Computed values

formula  space group  case  theory  WF [eV]
Y3Rh4Hg  R-3m  (11-26) surface  r²SCAN  3.40
Y5Ge2Te2  Cmce  (100) surface  r²SCAN+rVV10  3.57
LaMg3Ga2  C2/m  (11-2) surface  r²SCAN  3.53
SrIrIn2  Cmcm  (001) surface  r²SCAN  3.81
Na7Cd5  C2/m  (312) surface  r²SCAN+rVV10  3.19
Pd2Se  Pnma  (301) surface  r²SCAN  5.09
Lu3Al  P63/mmc  (21-30) surface  r²SCAN  3.35
FePt2  I4/mmm  (101) surface  r²SCAN  4.56
Sc2Rh3Ge5  C2/c  (001) surface  GGA-PBEsol  4.43
V2Mn3Al  P-3m1  (01-12) surface  r²SCAN  3.69
La2UTc2  C2/c  (021) surface  r²SCAN+rVV10  3.30
As3TeSe2  P-3m1  (0001) surface  r²SCAN+rVV10  4.07